Calculated properties

r2SCAN meta-GGA predicts that K2BaIrO5 (Immm) has an enthalpy of formation of -1.67 eV per atom.
r2SCAN+SOC predicts that ZnIn5 (Cmmm) (remark: doubtful: it includes the strain energy of another functional's geometry) has an enthalpy of formation of 0.07 eV per atom.
mBEEF gives Mg5PrLu2 (#139) an enthalpy of formation of -0.09 eV per atom.
r2SCAN meta-GGA gives TiAlRu (#51) an enthalpy of formation of -0.51 eV per atom.
SCAN+rVV10 gives Fe7InCN (P4/nmm) (remark: doubtful: it includes the strain energy of another functional's geometry) an enthalpy of formation of 0.05 eV per atom.
optB88-vdW predicts that Pd3Au2AgIn2 (#160) (remark: doubtful: it includes the strain energy of another functional's geometry) has an enthalpy of formation of -0.27 eV per atom.
PET-OMat-S (machine-learned potential) gives SrCaMgAl7 (#115) an enthalpy of formation of -0.20 eV per atom.
SG4 predicts that Pt5Al7 (#38) has an enthalpy of formation of -0.72 eV per atom.
DFT-LDA gives TiPt3Au2 (#65) an enthalpy of formation of -0.48 eV per atom.
MACE-MPA-0 (machine-learned potential) gives SmMnGe (#129) an enthalpy of formation of -0.51 eV per atom.
r2SCAN+rVV10 gives WPt3S8 (C2/m) an enthalpy of formation of -0.46 eV per atom.
r2SCAN+rVV10 gives HfPdAu (#107) an enthalpy of formation of -0.82 eV per atom.